r2SCAN gives HgZnO2 (Pna21) a zz component of the Hg electric-field-gradient tensor in its principal axis system of -64.0 ×10²¹ V/m², an EFG asymmetry (Hg) of 0.09, a modulus of the mercury nuclear quadrupole coupling e²Qq/h of 599 MHz and a highest Hg NQR frequency of 300 MHz.

r2SCAN gives Ga2 Pd2 Pt1 Rh1 (Pmc2$_{1}$) a zz component of the Pt electric-field-gradient tensor in its principal axis system of 7.06 ×10²¹ V/m² and an EFG asymmetry (Pt) of 0.39.

r2SCAN gives LaPdAu4 (F-43m) a zz component of the Au electric-field-gradient tensor in its principal axis system of -21.9 ×10²¹ V/m², an EFG asymmetry (Au) of 0.00, a modulus of the gold nuclear quadrupole coupling e²Qq/h of 290 MHz and a highest Au NQR frequency of 145 MHz.

r2SCAN predicts that Au2Zn3 (P-3m1) has a zz component of the Au electric-field-gradient tensor in its principal axis system of -7.33 ×10²¹ V/m², an EFG asymmetry (Au) of 0.00, a modulus of the gold nuclear quadrupole coupling e²Qq/h of 97.0 MHz and a highest Au NQR frequency of 48.5 MHz.

r2SCAN predicts that Au1 Ca1 Pt1 Sb2 (P2$_{1}$/m) has a zz component of the Au electric-field-gradient tensor in its principal axis system of 3.03 ×10²¹ V/m², an EFG asymmetry (Au) of 0.26, a modulus of the gold nuclear quadrupole coupling e²Qq/h of 40.1 MHz and a highest Au NQR frequency of 20.3 MHz.

r2SCAN predicts that In1 Pr1 Pt4 (F-43m) has a zz component of the Pt electric-field-gradient tensor in its principal axis system of -30.0 ×10²¹ V/m² and an EFG asymmetry (Pt) of 0.00.

r2SCAN gives Au2 Ge7 Ni4 (C2/m) a zz component of the Au electric-field-gradient tensor in its principal axis system of -22.9 ×10²¹ V/m², an EFG asymmetry (Au) of 0.90, a modulus of the gold nuclear quadrupole coupling e²Qq/h of 302 MHz and a highest Au NQR frequency of 170 MHz.

r²SCAN+rVV10 gives BaSrAuI (R3m) a zz component of the Au electric-field-gradient tensor in its principal axis system of 7.22 ×10²¹ V/m², an EFG asymmetry (Au) of 0.00, a modulus of the gold nuclear quadrupole coupling e²Qq/h of 95.6 MHz and a highest Au NQR frequency of 47.8 MHz.